First-principles data

Q: What does HSE give for an O self-interstitial (O_{i}) in ZnGaInO4 (P2/m) (cation-ordered structure, total magnetic moment 0 μB for q = +2 and 1 μB for q = +1)?
A: The mass-weighted structural difference ΔQ = (Σ mi ΔR_i²)^½ between charge states +2 and +1 is 9.49 amu^½ Å and the maximum atomic displacement between charge states +2 and +1 is 0.96 Å.

Q: What does r²SCAN+rVV10//rev-vdW-DF2 give for a (213)-oriented Al3Nb surface (I4/mmm) (outer planes as cut: Al/Al/Nb/Al at depths of 0.0/0.4/0.7/1.1 Å, axes: 3.8 × 3.8 × 8.6 Å) (remark: not checked against measurements)?
A: The surface energy γ (at mid-range chemical potentials) is 2.2 J/m².

Task: estimate the r²SCAN molecular dynamics result for one impact of a neutral 35 eV Ar atom on rearranged form of amorphous SiO2 with F (incident along the normal, aimed at a point 0.1 Å from the middle of the widest gap between the top atoms, on a line that passes 1.84 Å from F 0.5 Å below the top and 1.56 Å from O 1.2 Å below the top, slab at 0 K, depths below the host's highest atom, negative above it) (remark: one trajectory, not a mean; a learned potential made the glass).
Answer: distance between the projectile and the closest atom at time 33 fs 2.36 Å, distance between the projectile and the closest atom at time 38.9 fs 2.05 Å, distance between the projectile and the closest atom at time 48.6 fs 1.63 Å, distance between the projectile and the closest atom at time 76.9 fs 2.34 Å, distance between the projectile and the closest atom at time 207.7 fs 2.52 Å and distance between the projectile and the closest atom at time 318.2 fs 2.48 Å

Task: estimate the r²SCAN+rVV10 result for TiN(111), with a full layer of O in the places of the next N (remark: an idealized termination).
Answer: E_vac − EF 5.6 eV